Computed values

* Ac2 I1 N1 O1 (I-4m2): r²SCAN+rVV10 average Bader volume of Ac 25.6 Å^3, average Bader volume of O 14.9 Å^3, average Bader volume of N 17.9 Å^3, average Bader volume of I 47.7 Å^3
* LiEu2(CN2)Br3 (Fd-3m): r²SCAN number of 5d electrons per europium atom in filled states 0.9, occupied Eu 5d band centre relative to the VBM -5.71 eV, number of 4f electrons per europium atom in filled states 7.0, occupied Eu 4f band centre relative to the VBM -0.10 eV, number of 2p electrons per carbon atom in filled states 1.9, occupied C 2p band centre relative to the VBM -7.66 eV
* Be3 N4 W1 (Pmn2_1): r²SCAN splitting of the top two valence bands 0.10 eV
* Al2 Ir3 Y1 (P6/mmm): r²SCAN average Bader volume of Y 15.2 Å^3, average Bader volume of Ir 25.1 Å^3, average Bader volume of Al 5.3 Å^3
* Ga1 Zn1 (C2/m): r²SCAN mean net atomic charge of Zn from Bader analysis 0.05 e, mean net atomic charge of Ga from Bader analysis -0.05 e
* Co1 Ni2 (P2_1/m): r²SCAN bulk modulus K 222 GPa
* Ba1 Ge1 Rh1 (P2_1/c): r²SCAN (ρλ)_max (worst transport axis) 108 ×10⁻¹⁶ Ω m²
* Co3 Ga2 Ta1 (P4/mmm): r²SCAN volume per atom 13 A^3/atom